Computed values

Gd2CoAl4Si2 (I4/mmm) by PBEsol+DMFT -> largest long-lived d-shell local moment in the paramagnetic state 0.042 μB, maximum short-time (τ = 0) d-shell moment 1.291 μB, ratio of the quasiparticle effective mass to the band mass 1.048
PtRu<sub>2</sub>Ti<sub>3</sub> (P4/mmm, no. 123) by r2SCAN -> atomic volume 15 Å3/atom
Fe<sub>2</sub>Mn (C2/m, no. 12), +3% uniaxial strain along [010] by PBEsol+DMFT -> largest long-lived d-shell local moment in the paramagnetic state 0.801 μB, maximum short-time (τ = 0) d-shell moment 2.220 μB, ratio of the quasiparticle effective mass to the band mass 2.060
HgPt<sub>2</sub>Sc (P4/mmm, no. 123) by PET-MAD-S 1.6 (machine-learned potential) -> elastic modulus C<sub>44</sub> 42.43 GPa, ν<sub>H</sub> 0.357, aggregate compressional wave velocity V<sub>P</sub> 3.746 km s⁻¹, transverse elastic wave velocity in the polycrystal 1.769 km s⁻¹, elastic-constant Debye temperature T<sub>D</sub> 228.8 K